Calculated properties

MgGe(BO3)2 (R-3), at 300 K by r2SCAN → ω at 50% κph accumulation 129 1/cm, ω at 90% κph accumulation 303 1/cm
rhombohedral CaNi2TeO6 (R3), at 300 kelvin by r2SCAN+U → ω at 50% κph accumulation 66 1/cm, ω at 90% κph accumulation 143 1/cm
monoclinic BaSrBi2O6 (P21), at 300 kelvin by r2SCAN → ω at 50% κph accumulation 43 1/cm, ω at 90% κph accumulation 345 1/cm
trigonal LaCrSeO6 (P-31c), at 300 kelvin by r2SCAN+U → ω at 50% κph accumulation 79 1/cm, ω at 90% κph accumulation 320 1/cm
monoclinic LaAu2(SO4)4 (C2/m), at 600 kelvin by r2SCAN → ω at 50% κph accumulation 42 1/cm, ω at 90% κph accumulation 401 1/cm
rocksalt tantalum carbide (Fm-3m), at 300 kelvin by r2SCAN → ω at 50% κph accumulation 117 1/cm, ω at 90% κph accumulation 150 1/cm
orthorhombic calcium gallate (CaGa2O4) (Pna21), at 600 kelvin by r2SCAN → ω at 50% κph accumulation 44 1/cm, ω at 90% κph accumulation 179 1/cm
WC-type molybdenum monocarbide, at 600 kelvin by r2SCAN → ω at 50% κph accumulation 181 1/cm, ω at 90% κph accumulation 255 1/cm